DFT results

third transition state in the aqueous cleavage of the Si-O bond of Si(OH)3-OH by water, 4 further explicit waters, in pure water, associative path; at this point: Si-O breaks by ωB97M-V/SMD//B3LYP-D4 => Wiberg bond order between the central Si and the leaving O 0.23, IAO charge on the central Si atom 1.90 e, IAO charge q(O) of the leaving atom -0.74 e
first transition state in the aqueous cleavage of the Si-O bond of SiF3-OAl(OH)3⁻ (a cluster model of a silicate of Al) by water, 3 further explicit waters, in pure water, associative path; at this point: Si-O forms by ωB97M-V/SMD//B3LYP-D4 => Wiberg bond order between the central Si and the leaving O 0.89, IAO charge on the central Si atom 2.07 e, IAO charge q(O) of the leaving atom -1.06 e, Wiberg bond order (WBO) of the forming silicon–oxygen bond 0.13